Relaxed structures from a DFT study of interstitial O near the interface of amorphous HfO2 on monolayer WSe2

They can include metastable forms and reference structures, such as a clean host or a free molecule. Learned potentials proposed many of the starting structures, and made any amorphous part.

A periodic cell (H8Hf50O105Se32W16), relaxed in r2SCAN+rVV10:
211
Lattice="13.1978 0 0 0 11.4296 0 0 0 20.1295" pbc="T T T"
Se 8.662 6.418 1.538
Se 2.035 0.676 1.641
Se 5.331 0.702 1.629
Se 8.675 0.685 1.565
Se 11.97 0.685 1.602
Se 0.407 3.528 1.602
Se 3.667 3.502 1.624
Se 6.988 3.528 1.552
Se 10.335 3.527 1.565
Se 2.03 6.407 1.601
Se 5.299 6.399 1.563
Se 11.972 6.393 1.577
Se 0.402 9.262 1.601
Se 3.659 9.305 1.618
Se 7.022 9.287 1.567
Se 10.327 9.271 1.575
W 8.664 2.596 3.221
W 3.666 5.433 3.245
W 10.309 5.443 3.215
W 7.003 5.451 3.188
W 5.341 8.336 3.208
W 8.664 8.319 3.221
W 7.03 11.179 3.245
W 2.034 2.575 3.306
W 5.355 2.617 3.272
W 11.95 2.586 3.269
W 0.386 5.441 3.261
W 2.044 8.309 3.276
W 11.951 8.293 3.253
W 0.394 11.152 3.298
W 3.688 11.169 3.311
W 10.312 11.168 3.255
Se 5.345 6.41 4.819
Se 5.398 0.711 4.948
Se 8.669 0.707 4.913
Se 11.937 0.689 4.948
Se 0.376 3.554 4.948
Se 3.691 3.553 4.946
Se 7.039 3.579 4.881
Se 10.287 3.56 4.904
Se 2.024 6.395 4.915
Se 8.646 6.397 4.856
Se 11.928 6.391 4.924
Se 0.388 9.236 4.95
Se 3.715 9.239 4.941
Se 7.007 9.255 4.888
Se 10.298 9.253 4.917
Se 2.035 0.671 4.982
H 5.7 6.818 6.995
H 2.677 5.614 7.346
H 8.458 7.056 7.306
H 0.323 0.358 7.547
O 5.623 3.322 7.574
O 0.922 2.064 7.732
O 3.453 6.102 7.66
O 0.069 10.861 7.708
O 10.966 2.47 7.802
O 6.045 6.416 7.805
Hf 5.967 1.437 7.873
O 8.378 7.744 7.981
O 3.962 0.856 8.133
O 2.749 9.359 8.162
O 7.956 1.263 8.394
O 13.082 5.042 8.441
O 0.984 7.667 8.521
Hf 12.679 3.165 8.594
Hf 4.929 4.825 8.675
O 11.901 8.627 8.909
O 6.017 10.981 8.855
Hf 2.401 1.893 9.016
O 3.105 3.806 9.005
O 10.651 6.363 9.007
Hf 2.908 7.51 9.135
Hf 0.598 9.649 9.105
Hf 4.009 10.448 9.241
Hf 9.919 1.986 9.332
Hf 9.985 8.232 9.319
O 4.904 8.475 9.334
Hf 6.774 7.55 9.437
O 8.717 3.7 9.59
Hf 12.711 6.669 9.554
O 9.839 11.205 9.72
O 2.08 11.406 9.775
O 5.711 1.94 9.941
O 8.11 9.196 9.869
Hf 7.778 11.211 9.88
O 6.415 5.652 10.086
O 0.823 2.916 10.191
O 5.485 3.364 10.204
O 3.961 5.947 10.231
O 11.724 1.33 10.266
O 11.284 3.641 10.286
Hf 9.898 5.166 10.579
O 1.58 6.246 10.58
O 2.227 9.042 10.594
O 8.799 7.015 10.744
O 13.032 10.582 10.917
Hf 2.399 4.344 10.962
O 8.378 1.404 11.113
O 3.126 2.158 11.086
Hf 7.336 3.243 11.056
O 13.095 8.028 11.185
O 10.477 8.974 11.22
O 4.288 10.773 11.3
O 11.542 6.062 11.382
Hf 11.137 11.098 11.351
O 6.365 7.883 11.559
O 7.04 10.513 11.691
Hf 12.643 2.649 11.783
Hf 1.687 11.02 11.802
Hf 5.215 6.076 11.867
O 8.885 4.25 12.107
Hf 1.693 7.741 12.121
Hf 8.431 8.734 12.071
Hf 4.424 1.316 12.321
O 0.894 4.245 12.347
O 3.77 4.669 12.395
O 3.795 7.803 12.418
O 6.33 1.998 12.509
O 6.421 4.553 12.47
O 0.754 1.253 12.644
Hf 5.249 9.379 12.584
O 11.266 1.232 12.735
Hf 11.675 7.651 12.65
O 9.37 10.651 12.882
O 1.367 9.514 13.143
Hf 7.638 0.512 13.153
O 2.976 0.202 13.277
O 11.806 3.707 13.328
O 9.725 8.039 13.509
O 0.434 7.11 13.604
O 5.585 11.29 13.601
O 7.127 8.928 13.702
O 11.902 9.519 13.66
O 8.594 2.221 13.839
O 3.711 2.471 13.943
Hf 7.846 4.192 13.922
O 5.209 6.308 14.041
Hf 0.058 5.045 14.115
O 7.989 6.199 14.095
O 11.444 6.185 14.14
Hf 10.559 2.393 14.249
Hf 1.905 1.538 14.43
Hf 4.259 4.355 14.417
O 2.648 5.593 14.589
O 4.768 8.993 14.61
O 0.716 3.132 14.822
Hf 10.23 10.023 14.786
Hf 0.343 9.405 15.033
O 6.224 3.883 15.054
O 9.621 4.254 15.136
Hf 6.631 7.509 15.063
O 7.709 11.313 15.115
Hf 9.756 6.476 15.152
O 10.24 0.64 15.296
Hf 3.484 7.281 15.254
O 1.247 11.239 15.408
Hf 5.623 10.717 15.535
O 2.046 8.585 15.776
O 10.179 8.334 15.938
O 11.948 10.302 16.025
O 11.52 2.588 16.099
O 13.148 5.181 16.144
O 7.948 6.843 16.429
O 5.188 7.084 16.395
O 2.304 2.073 16.459
O 4.219 3.984 16.527
O 6.071 1.129 16.613
O 6.661 9.325 16.578
O 12.884 8.002 16.844
O 4.016 11.055 16.792
Hf 8.317 0.771 16.922
O 8.13 2.857 16.861
Hf 0.252 3.214 16.88
Hf 6.194 3.385 17.05
Hf 11.41 0.568 17.132
O 10.196 5.831 17.101
O 2.946 6.582 17.082
O 9.622 10.589 17.152
Hf 10.099 3.718 17.252
Hf 1.954 0.14 17.382
O 0.1 1.179 17.581
Hf 1.676 8.003 17.834
Hf 10.82 8.895 17.792
Hf 12.378 6.115 17.904
O 9.972 1.678 17.983
O 6.454 5.126 18.033
Hf 3.217 3.107 18.076
O 11.906 4.089 18.161
Hf 4.741 6.468 18.221
Hf 8.177 6.421 18.305
O 1.392 9.952 18.307
Hf 5.089 0.492 18.392
O 1.424 3.761 18.361
O 7.32 0.044 18.516
Hf 7.089 9.416 18.521
O 5.237 2.566 18.646
O 8.875 8.361 18.595
O 11.749 10.54 18.705
O 3.122 1.115 18.772
O 9.007 4.559 18.925
O 0.806 6.606 18.89
O 11.275 7.397 18.944
O 6.463 7.486 18.899
O 3.609 8.076 18.934
H 12.696 10.419 18.91
O 3.632 4.961 19.144
H 2.71 5.279 19.23
H 4.113 8.908 19.153
O 5.275 10.091 19.161
H 8.462 3.966 19.459

A periodic cell (H8Hf50O105Se32W16), relaxed in r2SCAN+rVV10:
211
Lattice="13.1978 0 0 0 11.4296 0 0 0 20.1295" pbc="T T T"
Se 7.011 3.52 1.548
Se 8.68 6.406 1.537
Se 2.05 0.661 1.629
Se 5.352 0.695 1.607
Se 8.696 0.673 1.555
Se 11.99 0.674 1.596
Se 0.422 3.524 1.598
Se 3.685 3.499 1.617
Se 10.358 3.518 1.562
Se 2.056 6.393 1.614
Se 5.32 6.383 1.567
Se 12.002 6.375 1.593
Se 0.423 9.246 1.597
Se 3.682 9.285 1.613
Se 7.039 9.274 1.561
Se 10.351 9.259 1.573
W 8.687 2.583 3.211
W 7.022 5.439 3.191
W 10.329 5.431 3.215
W 5.366 8.318 3.207
W 8.684 8.309 3.215
W 7.044 11.172 3.232
W 10.33 11.157 3.249
W 2.048 2.562 3.289
W 5.373 2.6 3.259
W 11.97 2.575 3.265
W 0.413 5.427 3.272
W 3.694 5.422 3.255
W 2.066 8.3 3.274
W 11.974 8.283 3.255
W 0.413 11.138 3.291
W 3.715 11.161 3.289
Se 5.375 6.402 4.843
Se 5.411 0.7 4.934
Se 8.683 0.695 4.903
Se 11.956 0.676 4.941
Se 0.4 3.535 4.949
Se 3.702 3.528 4.927
Se 10.306 3.545 4.9
Se 7.059 3.558 4.87
Se 2.052 6.391 4.923
Se 8.667 6.389 4.854
Se 11.948 6.38 4.927
Se 0.411 9.227 4.948
Se 3.743 9.239 4.921
Se 10.316 9.244 4.913
Se 7.027 9.252 4.88
Se 2.062 0.658 4.966
H 5.824 6.514 7.075
H 2.798 5.413 7.206
O 5.435 3.395 7.304
H 8.445 6.994 7.313
H 0.22 0.211 7.551
O 0.811 1.971 7.745
O 3.51 5.888 7.652
O 13.168 10.717 7.719
O 10.891 2.481 7.839
O 3.144 9.217 7.91
O 6.086 6.203 7.956
O 8.344 7.684 7.984
Hf 5.939 1.658 8.075
O 3.994 0.895 8.203
O 7.95 1.296 8.442
O 13.069 4.981 8.434
O 1.018 7.667 8.466
Hf 12.611 3.106 8.613
Hf 4.928 4.606 8.796
Hf 2.999 7.498 8.91
O 11.853 8.565 8.864
Hf 2.33 1.761 8.974
O 10.615 6.318 8.992
O 5.999 11.096 8.95
O 3.086 3.657 9.093
Hf 0.507 9.582 9.192
Hf 4.063 10.377 9.216
Hf 9.949 8.192 9.308
Hf 9.844 1.983 9.379
O 5.085 8.46 9.378
Hf 12.703 6.641 9.483
Hf 6.81 7.427 9.492
O 8.717 3.731 9.627
O 2.017 11.206 9.566
O 5.773 2.771 9.73
O 9.836 11.191 9.758
O 8.078 9.151 9.867
Hf 7.778 11.185 9.89
O 0.8 2.89 10.209
O 6.42 5.393 10.237
O 3.951 6.031 10.217
O 11.69 1.343 10.289
O 11.289 3.654 10.344
O 2.358 8.919 10.376
Hf 9.902 5.154 10.595
O 1.466 6.187 10.571
O 8.776 6.989 10.749
Hf 2.204 4.361 10.873
O 13.078 10.667 10.927
O 2.93 1.582 11.024
O 8.327 1.442 11.083
Hf 7.225 3.362 11.052
O 13.124 8.128 11.053
O 10.465 8.959 11.197
O 11.584 6.114 11.328
O 4.22 10.678 11.326
Hf 11.149 11.089 11.383
O 4.14 3.773 11.552
O 6.369 7.779 11.62
O 7.037 10.473 11.699
Hf 1.784 11.238 11.692
Hf 12.594 2.658 11.825
Hf 5.187 6.071 11.886
Hf 1.737 7.784 11.974
O 8.817 4.335 12.126
Hf 8.428 8.729 12.095
O 6.302 1.956 12.345
Hf 4.376 1.392 12.383
O 0.85 4.19 12.388
O 3.59 4.752 12.532
O 3.782 7.782 12.457
O 6.299 4.5 12.632
Hf 11.706 7.682 12.591
Hf 5.231 9.374 12.583
O 0.741 1.293 12.695
O 11.244 1.241 12.761
O 9.353 10.66 12.879
O 1.48 9.607 12.976
Hf 7.624 0.529 13.122
O 2.985 0.283 13.344
O 11.768 3.727 13.367
O 0.467 7.107 13.446
O 9.771 8.085 13.519
O 11.931 9.608 13.49
O 5.563 11.336 13.577
O 7.114 8.936 13.723
O 8.546 2.254 13.817
O 3.737 2.581 13.976
Hf 7.861 4.241 13.959
Hf 0.031 5.084 14.149
O 8.013 6.249 14.118
O 11.459 6.234 14.119
O 5.21 6.339 14.065
Hf 10.518 2.398 14.271
Hf 1.924 1.649 14.456
Hf 4.354 4.407 14.582
O 2.695 5.604 14.605
O 4.712 9.047 14.608
Hf 0.465 9.639 14.761
Hf 10.291 10.016 14.774
O 0.698 3.196 14.87
Hf 6.63 7.539 15.107
O 7.655 11.359 15.106
O 6.294 3.933 15.184
O 9.616 4.254 15.155
Hf 9.784 6.496 15.181
Hf 3.433 7.344 15.232
O 10.181 0.641 15.297
O 1.333 11.332 15.38
Hf 5.606 10.763 15.527
O 1.831 8.534 15.709
O 12.053 10.374 15.847
O 10.228 8.338 15.954
O 11.506 2.572 16.098
O 13.081 5.215 16.201
O 5.134 7.094 16.387
O 2.331 2.123 16.485
O 7.947 6.855 16.465
O 6.048 1.146 16.649
O 4.247 4.032 16.609
O 6.621 9.337 16.567
O 4.001 11.071 16.804
Hf 8.341 0.73 16.921
O 8.144 2.813 16.913
Hf 0.216 3.238 16.916
Hf 11.425 0.522 17.105
O 10.19 5.804 17.108
O 2.878 6.649 17.055
O 9.692 10.545 17.108
Hf 6.231 3.385 17.155
O 12.686 7.946 17.157
Hf 10.085 3.688 17.277
Hf 1.963 0.163 17.396
O 0.108 1.174 17.557
Hf 1.546 7.987 17.834
Hf 10.804 8.798 17.872
O 9.995 1.624 17.981
Hf 3.196 3.123 18.134
O 6.448 5.142 18.089
Hf 12.309 6.072 18.082
O 11.872 4.02 18.213
Hf 4.686 6.493 18.221
O 1.379 9.955 18.275
Hf 5.079 0.501 18.416
O 1.392 3.747 18.407
Hf 8.168 6.425 18.351
O 7.329 0.013 18.507
Hf 7.024 9.403 18.533
O 8.812 8.383 18.614
O 11.804 10.465 18.633
O 5.22 2.57 18.711
O 3.106 1.124 18.795
H 12.762 10.338 18.799
O 8.996 4.546 18.937
O 6.41 7.484 18.904
O 3.536 8.072 18.933
O 0.804 6.565 18.971
O 3.573 5.005 19.148
O 11.066 7.251 19.083
H 4.014 8.904 19.177
O 5.233 10.103 19.172
H 2.652 5.327 19.253
H 8.481 3.97 19.518

A periodic cell (H8Hf50O105Se32W16), relaxed in r2SCAN+rVV10:
211
Lattice="13.1978 0 0 0 11.4296 0 0 0 20.1295" pbc="T T T"
Se 8.653 0.648 1.538
Se 6.966 3.5 1.526
Se 10.312 3.497 1.541
Se 5.279 6.366 1.549
Se 8.636 6.388 1.524
Se 2.005 0.635 1.61
Se 5.306 0.67 1.59
Se 11.944 0.651 1.581
Se 0.373 3.5 1.571
Se 3.638 3.473 1.592
Se 2.009 6.374 1.59
Se 11.946 6.36 1.563
Se 0.376 9.224 1.585
Se 6.998 9.249 1.554
Se 10.304 9.235 1.561
Se 3.636 9.264 1.602
W 5.325 2.58 3.236
W 8.642 2.56 3.189
W 11.923 2.554 3.244
W 0.36 5.405 3.242
W 3.647 5.396 3.227
W 6.978 5.418 3.173
W 10.283 5.409 3.198
W 5.317 8.296 3.196
W 8.641 8.286 3.208
W 11.927 8.261 3.239
W 10.286 11.134 3.234
W 7 11.151 3.216
W 2 2.54 3.264
W 2.02 8.279 3.262
W 0.368 11.118 3.275
W 3.668 11.139 3.279
Se 7.014 3.531 4.846
Se 5.325 6.372 4.82
Se 8.621 6.363 4.843
Se 2.014 0.642 4.948
Se 5.369 0.683 4.915
Se 8.638 0.675 4.886
Se 11.912 0.657 4.925
Se 0.351 3.516 4.921
Se 3.651 3.504 4.903
Se 10.259 3.521 4.88
Se 2.003 6.357 4.896
Se 11.903 6.355 4.906
Se 0.363 9.207 4.934
Se 3.693 9.216 4.921
Se 6.98 9.231 4.868
Se 10.274 9.223 4.901
H 5.809 6.69 7.036
H 2.829 5.761 7.12
O 5.366 3.457 7.234
H 8.489 7.062 7.314
H 0.373 0.404 7.492
O 0.978 2.156 7.713
O 3.509 6.1 7.718
O 0.14 10.911 7.689
O 11.016 2.532 7.798
O 6.126 6.335 7.88
Hf 5.956 1.741 8.027
O 8.394 7.755 7.982
O 3.996 0.956 8.07
O 2.866 9.427 8.168
O 7.986 1.336 8.4
O 13.118 5.114 8.463
O 1.044 7.738 8.528
Hf 12.714 3.239 8.592
Hf 5.008 4.728 8.723
O 11.935 8.703 8.907
Hf 2.419 1.899 8.999
O 10.685 6.443 9.016
O 5.993 11.24 9.017
Hf 2.999 7.582 9.099
Hf 0.658 9.712 9.103
O 3.207 3.772 9.232
Hf 9.945 2.023 9.31
Hf 10.003 8.31 9.3
O 5.018 8.568 9.338
Hf 4.062 10.551 9.299
Hf 12.732 6.761 9.546
Hf 6.823 7.511 9.47
O 5.96 2.976 9.6
O 8.808 3.749 9.59
O 9.884 11.205 9.699
O 2.108 11.426 9.747
O 8.095 9.221 9.845
Hf 7.816 11.254 9.876
O 0.846 2.97 10.197
O 6.478 5.522 10.173
O 4.045 6.067 10.209
O 11.741 1.358 10.269
O 11.339 3.682 10.296
O 4.117 1.734 10.597
Hf 9.935 5.209 10.576
O 1.598 6.314 10.593
O 2.247 9.074 10.593
O 8.791 7.05 10.71
O 13.089 10.634 10.922
Hf 7.341 3.31 11.019
Hf 2.306 4.479 10.968
O 8.406 1.457 11.068
O 13.099 8.075 11.195
O 10.485 8.992 11.217
O 2.825 1.891 11.338
Hf 11.181 11.118 11.337
O 11.576 6.094 11.384
O 4.207 10.661 11.433
O 6.378 7.837 11.583
O 7.071 10.511 11.696
Hf 12.64 2.674 11.789
Hf 1.752 11.073 11.826
Hf 5.222 6.047 11.876
O 8.877 4.352 12.102
Hf 1.702 7.817 12.132
Hf 8.444 8.749 12.066
O 3.755 4.627 12.343
O 6.347 1.913 12.356
O 0.862 4.271 12.37
Hf 4.477 1.187 12.527
O 6.348 4.441 12.499
O 3.793 7.783 12.466
Hf 5.26 9.318 12.611
O 11.28 1.246 12.734
O 0.774 1.284 12.677
Hf 11.689 7.666 12.661
O 9.388 10.668 12.882
Hf 7.681 0.503 13.149
O 1.352 9.556 13.153
O 11.801 3.717 13.344
O 2.954 0.137 13.445
O 9.736 8.04 13.499
O 0.448 7.123 13.607
O 5.629 11.265 13.64
O 7.155 8.918 13.713
O 11.903 9.532 13.678
O 8.599 2.241 13.793
Hf 7.861 4.207 13.918
O 3.724 2.456 14.003
O 5.225 6.29 14.04
Hf 0.055 5.064 14.143
O 7.987 6.205 14.093
O 11.453 6.197 14.155
Hf 10.565 2.399 14.257
Hf 4.282 4.343 14.413
Hf 1.888 1.534 14.485
O 2.669 5.569 14.581
O 4.793 8.975 14.635
Hf 10.226 10.033 14.797
O 0.712 3.152 14.852
O 6.248 3.867 15.061
O 9.617 4.252 15.14
Hf 6.64 7.505 15.077
Hf 0.339 9.416 15.052
O 7.729 11.321 15.124
Hf 9.758 6.483 15.157
O 10.252 0.648 15.298
Hf 3.484 7.266 15.253
O 1.201 11.249 15.469
Hf 5.631 10.699 15.586
O 2.05 8.581 15.769
O 10.163 8.339 15.94
O 11.93 10.292 16.05
O 11.522 2.595 16.111
O 13.152 5.198 16.17
O 7.953 6.83 16.435
O 5.19 7.07 16.394
O 2.297 2.075 16.491
O 4.231 3.977 16.521
O 6.077 1.113 16.634
O 6.677 9.321 16.606
O 4.016 11.051 16.822
Hf 8.318 0.766 16.946
O 8.138 2.849 16.868
Hf 0.252 3.227 16.908
O 12.882 8.011 16.851
Hf 11.415 0.575 17.145
Hf 6.204 3.388 17.06
O 10.207 5.832 17.1
O 2.945 6.573 17.078
O 9.623 10.596 17.162
Hf 10.101 3.719 17.262
Hf 1.945 0.146 17.427
O 0.094 1.194 17.624
Hf 1.681 8.001 17.833
Hf 10.83 8.902 17.789
Hf 12.376 6.12 17.924
O 9.976 1.678 17.997
O 6.459 5.126 18.038
Hf 3.226 3.114 18.087
O 11.905 4.094 18.179
Hf 4.745 6.469 18.224
Hf 8.181 6.423 18.317
O 1.396 9.944 18.327
Hf 5.091 0.494 18.425
O 1.434 3.776 18.377
O 7.321 0.045 18.544
O 8.878 8.361 18.596
Hf 7.096 9.417 18.561
O 5.243 2.572 18.651
O 11.739 10.547 18.719
O 3.127 1.126 18.797
O 9.009 4.561 18.926
O 0.811 6.614 18.894
O 11.275 7.409 18.949
O 6.466 7.484 18.904
O 3.615 8.082 18.914
H 12.679 10.427 18.953
O 3.639 4.968 19.143
H 4.116 8.913 19.144
H 2.716 5.283 19.235
O 5.271 10.083 19.167
H 8.472 3.972 19.474

A periodic cell (H8Hf50O105Se32W16, charge -1, net moment 1 μB), relaxed in r2SCAN+rVV10:
211
Lattice="13.1978 0 0 0 11.4296 0 0 0 20.1295" pbc="T T T"
Se 8.554 0.583 1.538
Se 6.881 3.431 1.51
Se 10.217 3.435 1.545
Se 5.192 6.299 1.532
Se 8.542 6.333 1.522
Se 11.843 6.301 1.543
Se 1.911 0.577 1.592
Se 5.218 0.605 1.584
Se 11.846 0.588 1.586
Se 0.275 3.434 1.559
Se 3.551 3.4 1.569
Se 1.915 6.314 1.558
Se 0.275 9.167 1.57
Se 3.547 9.189 1.578
Se 6.907 9.186 1.553
Se 10.207 9.178 1.567
W 5.243 2.521 3.228
W 8.544 2.493 3.19
W 11.835 2.486 3.246
W 3.544 5.315 3.199
W 6.886 5.343 3.16
W 0.28 5.351 3.219
W 10.183 5.357 3.195
W 1.912 8.213 3.243
W 5.23 8.232 3.183
W 8.545 8.22 3.214
W 11.837 8.192 3.232
W 6.897 11.081 3.218
W 10.183 11.081 3.241
W 1.904 2.484 3.254
W 0.286 11.059 3.272
W 3.571 11.061 3.255
Se 5.215 6.283 4.783
Se 8.518 6.295 4.847
Se 1.931 0.584 4.941
Se 5.25 0.61 4.896
Se 8.532 0.612 4.896
Se 11.824 0.593 4.932
Se 3.574 3.44 4.903
Se 0.266 3.462 4.913
Se 6.915 3.469 4.852
Se 10.166 3.461 4.878
Se 1.916 6.294 4.883
Se 11.818 6.288 4.896
Se 0.272 9.144 4.929
Se 3.593 9.143 4.905
Se 6.88 9.164 4.875
Se 10.184 9.159 4.899
H 5.377 7.142 6.971
O 5.5 3.444 7.315
H 8.514 6.948 7.43
H 2.568 5.635 7.486
H 0.279 0.36 7.597
O 3.355 6.182 7.637
O 5.922 6.699 7.628
O 0.874 2.085 7.74
O 0.029 10.854 7.706
O 10.87 2.611 7.869
O 8.452 7.698 8.034
O 2.719 9.446 8.174
O 3.989 1.015 8.278
Hf 5.84 1.864 8.505
Hf 4.986 4.951 8.545
O 13.096 5.05 8.451
O 0.967 7.703 8.544
Hf 12.64 3.176 8.639
O 7.871 1.613 8.749
O 6.069 10.972 8.689
O 11.879 8.605 8.946
O 3.153 3.863 8.976
Hf 2.349 1.975 9.054
Hf 0.565 9.669 9.146
O 10.686 6.292 9.202
Hf 2.886 7.573 9.16
Hf 4.031 10.54 9.218
Hf 6.688 7.798 9.313
O 4.815 8.567 9.323
Hf 10.005 8.148 9.444
Hf 9.933 2.109 9.478
Hf 12.739 6.644 9.62
O 2.084 0.048 9.785
O 5.723 3.491 9.782
O 9.775 11.383 9.776
O 8.785 3.824 9.898
O 6.444 5.952 9.873
O 8.167 9.23 9.895
Hf 7.657 11.296 9.966
O 11.855 1.39 10.145
O 0.891 3.018 10.198
O 4.001 5.966 10.204
O 11.355 3.676 10.383
O 5.984 1.262 10.595
O 1.634 6.291 10.591
O 2.198 9.085 10.601
Hf 9.971 5.16 10.928
O 13.054 10.631 10.939
Hf 7.235 3.05 11.017
Hf 2.556 4.396 10.957
O 9.013 7.031 11.042
O 3.241 2.247 11.077
O 13.12 8.077 11.212
O 10.536 9.083 11.271
O 4.249 10.724 11.296
Hf 11.159 11.205 11.299
O 8.472 1.404 11.369
O 11.74 6.041 11.505
O 6.393 7.971 11.49
Hf 5.369 6.106 11.748
Hf 12.76 2.723 11.796
O 7.114 10.487 11.768
Hf 1.765 11.035 11.813
Hf 1.726 7.787 12.138
Hf 8.492 8.806 12.114
O 6.818 4.723 12.167
Hf 4.584 1.379 12.275
O 4.033 4.615 12.341
O 1.062 4.293 12.369
O 3.828 7.827 12.377
O 9.37 3.97 12.506
Hf 5.275 9.403 12.543
O 11.259 1.39 12.588
O 0.81 1.284 12.656
Hf 11.719 7.709 12.697
O 6.466 2.309 12.865
O 9.412 10.684 12.96
O 3.072 0.292 13.229
Hf 7.71 0.571 13.221
O 1.459 9.554 13.162
O 11.995 3.752 13.384
O 9.776 8.11 13.604
O 5.656 11.362 13.556
O 0.472 7.226 13.666
O 7.153 8.901 13.717
O 11.987 9.533 13.743
Hf 7.859 4.087 13.87
O 5.283 6.321 13.917
O 3.77 2.532 13.963
Hf 0.191 5.112 14.116
O 8.047 6.136 14.094
Hf 10.596 2.499 14.168
O 11.499 6.224 14.183
O 8.602 2.131 14.263
Hf 1.98 1.567 14.418
Hf 4.238 4.414 14.415
O 2.642 5.702 14.45
O 4.778 9.053 14.555
Hf 10.289 10.009 14.809
O 0.871 3.21 14.853
Hf 6.683 7.435 14.98
O 10.632 0.613 15.074
O 6.201 4.036 15.057
Hf 0.397 9.36 15.084
O 9.628 4.29 15.228
Hf 9.793 6.473 15.169
Hf 3.524 7.372 15.171
O 7.723 11.261 15.161
O 1.266 11.277 15.397
Hf 5.642 10.728 15.491
O 2.224 8.736 15.789
O 10.25 8.312 16.024
O 11.556 2.665 16.062
O 0.018 5.2 16.137
O 12.016 10.183 16.2
O 5.208 7.054 16.297
O 7.97 6.892 16.423
O 2.374 2.069 16.478
O 6.069 1.202 16.564
O 4.185 4.079 16.558
O 6.586 9.324 16.59
O 13.156 7.888 16.666
O 4.051 11.082 16.77
Hf 8.271 0.852 16.899
Hf 0.269 3.257 16.871
Hf 11.458 0.616 16.997
O 8.095 2.941 16.987
Hf 6.164 3.409 17.002
O 2.963 6.592 16.986
O 9.616 10.693 16.968
Hf 10.117 3.757 17.241
O 10.192 5.89 17.171
Hf 1.95 0.139 17.357
O 0.123 1.202 17.554
Hf 12.417 6.208 17.818
Hf 1.736 8.012 17.795
Hf 10.681 9.032 17.849
O 9.989 1.694 17.872
O 6.469 5.136 18.024
Hf 3.21 3.104 18.083
O 11.934 4.171 18.133
Hf 4.734 6.42 18.119
Hf 8.166 6.425 18.276
O 1.422 9.95 18.31
Hf 5.078 0.517 18.351
O 1.417 3.728 18.407
O 7.307 0.048 18.465
Hf 6.999 9.408 18.498
O 5.229 2.58 18.633
O 8.831 8.425 18.643
O 3.128 1.101 18.784
O 11.592 10.7 18.757
O 0.836 6.619 18.864
O 6.43 7.474 18.872
O 11.418 7.582 18.885
O 3.667 8.035 18.899
O 9.009 4.592 18.957
H 12.525 10.556 18.991
O 3.605 4.989 19.142
H 4.156 8.869 19.128
H 2.679 5.306 19.194
O 5.245 10.131 19.199
H 8.382 3.975 19.356
